Calculated properties

| Compound | Symmetry | System | Theory | Remark | Result |
|---|---|---|---|---|---|
| bare, unpassivated (10$\bar{1}$0) AlN | - | surface Al atom (bonded to 3 N, and to C of the adsorbate; 0.1 Å above the adsorbate-free surface's top heavy atom) beside reacted AlEt3 (split into C4H10Al (on Al and N) and C2H5 (on Al)), θ = 1.08 nm⁻² | r²SCAN ΔSCF on r²SCAN+rVV10 geometries | its lab check passed, but had no case like this; other products may be lower | binding energy offset of the aluminum 2p3/2 photoemission peak from the substrate's own peak -0.03 eV; initial-state component of the Al 2p3/2 binding energy shift with respect to the substrate line -0.09 eV; ΔBE_final(Al 2p3/2) vs. substrate peak 0.06 eV |
| a free-standing (101) film of 10 cation layers cut from rutile (P42/mnm) GeO2 | - | bare | r²SCAN on r²SCAN+rVV10 geometries | not checked against measurements | surface energy σ (mean of both faces) 1.79 J/m2; energy difference ΔE relative to the bulk tetragonal rutile (P42/mnm) phase 259.0 meV per cation; unsigned vacuum potential jump ΔV$_{vac}$ between opposite faces 0.01 eV |
| ordered Hf$_{0.5}$Zr$_{0.5}$O$_{2}$ | Pc | Sb-on-Hf substitution (Sb$_{\mathrm{Hf}}$), total spin moment of 0 μB in the -3 charge state and 1 μB in the -4 charge state, with a metastable structure in the -4 charge state | HISS | one charge is never the lowest (negative U); the same atoms are lower as another defect; the host also self-traps holes; such values missed their lab check | vertical emission energy for radiative hole capture at charge state -4 4.59 eV |
| Mn replacing Si at the coherent interface between C54-TiSi$_{2}$(001) and O-terminated α-quartz SiO$_{2}$(0001) | - | substituting for Si 1.5 Å from the interface plane, 1 solute per 0.59 nm², 1:1 surface-cell match, 0.1° rotation, SiO$_{2}$ strained -2.9% and -3.4%, a < b < c setting | r2SCAN | not checked against measurements; an idealized interface, with no sites tried inside the SiO2 | ΔE$_{seg}$ from a substitutional site in bulk TiSi$_{2}$ (negative = attractive) -0.65 eV |
| a single Nb adatom on Rh(111) | - | - | PBEsol | - | closest Rh separation at the energetically most favourable adsorption site 2.32 angstrom; adsorption height at the most stable site, measured from the clean surface's topmost atom 1.72 angstrom; Bader charge at the lowest-energy site 1.02 e; abs(m$_{s}$) of the adatom from Hirshfeld partitioning, lowest-energy adsorption site 0.00 μB; E$_{hcp}$ − E$_{fcc}$ -0.242 eV |
| reaction Ti(N(CH3)2)2Cl2* → Ti(CH3NCH2)(N(CH3)2)Cl2* + H* on Si/Ti-terminated C54-TiSi2(131) (axes a < b < c) | - | - | rev-vdW-DF2 | the barrier may be too low, as DFT didn't follow the whole path; it probably has a faster way to split | C-H bond length in the transition state (breaking bond) 2.03 angstrom; abs(ν$_{imag}$) at the TS, rigid slab 463 cm^-1; net charge on the adsorbate at the saddle point (Bader partitioning) -1.18 e; ΔE$_{ZPE}$‡ for the forward reaction -0.19 eV |
| fluorine impurity at the CSL Σ3 (111)[1$\bar{1}$0] symmetric tilt boundary in face-centred cubic aluminum | - | solute coverage of one atom per 0.83 nm² | PBEsol | the same calculation in r2SCAN missed its lab check | segregation energy from its most stable form, off the lattice sites beside an empty Al site, in bulk Al (negative if bound) (most stable site) -0.04 eV |
| HfSiO4 | I41/amd | Gd on Si's site | r²SCAN with HSE06 band edges + a polaron self-interaction correction | a charge may not be stable; the host's gap may be too narrow; the carriers probably lie mostly on the host's atoms; this method missed its lab check; 4f levels left out | (-1/0) charge transition level above the VBM 2.32 eV; (-1/0) charge transition level below the CBM 4.93 eV |